Calculated properties

- ordered Zr$_{0.5}$Ti$_{0.5}$O$_{2}$ [Pc], +1.5% uniaxial strain along [100]: GGA-PBEsol (remark: doubtful) conduction-band effective mass 1.76 mₑ
- Fe$_{2}$PCl, 2D form, +0.5% uniaxial strain along a shortest lattice vector: LDA (VWN) (remark: doubtful: the cells may differ in a second way, such as a distortion that only some of them made, so their differences needn't come from the stated change) average DOS within approximately ±0.2 eV of the Fermi level 0.767 states/eV per atom, DOS spin polarization near E$_{F}$ -14.19 %, maximum local spin moment 2.022 Bohr magnetons
- RuRh [R-3m]: WC average DOS within approximately ±0.2 eV of the Fermi level 1.066 states/eV per atom, mean magnitude of the group velocity on the Fermi surface 5.505 10⁵ m/s
- ordered In$_{1.5}$Ga$_{1.5}$N$_{2}$As [Cm], +3% biaxial strain in the (001) plane: PET-OMat-S (machine-learned potential) cell volume per atom 18.3 Å3/atom
- Ni2In-type Cu$_{2}$In: DFT-LDA average DOS within approximately ±0.2 eV of the Fermi level 0.204 states/eV per atom
- Si$_{3}$C [P-4m2], +3.6% biaxial strain in the (001) plane, other dimensions held: r²SCAN+D3(BJ) average DOS within approximately ±0.2 eV of the Fermi level 0.051 states/eV per atom
- ScInO$_{3}$ [R32], +3% biaxial strain in the (0001) plane: GGA-PBE cell volume per atom 13.2 Å3/atom
- CoNi$_{2}$Cu [P4mm], -2% biaxial strain in the (001) plane: GGA-PBE cell parameter a 2.443 angstrom, lattice constant c 7.340 angstrom, density ρ 9.091 g/cm3, ⟨d$_{NN}$⟩ 2.443 angstrom, minimum first-shell distance around Co 2.443 angstrom, longest Co bond length in the first coordination shell 2.574 angstrom